DFT results

The initial uptake of bis(cyclopentadienyl)cobalt after the inhibitor (dimethylamino)trimethylsilane (100 Pa; a layer with a one-molecule gap in each cell wherever it stays) on Co(0001) (clean) vs. a-SiO2 (4.1 OH nm⁻²) (precursor partial pressure 10 Pa) was studied in transition-state theory on r2SCAN+rVV10 (no better than guessing on published processes) (remark: this method missed its lab check on sticking probabilities; first steps on ideal surfaces, not a film's selectivity; one patch of a glass that a learned potential made; the slab has a lower form; this approach missed its lab check on selectivity; uptake on Co(0001) may be too high; uptake on SiO2 may be too high), where its decadic logarithm of the uptake rate ratio r(Co(0001))/r(SiO2) at 150 °C equals 15.1 and its decadic logarithm of the uptake rate ratio r(Co(0001))/r(SiO2) at 250 °C equals 13.2.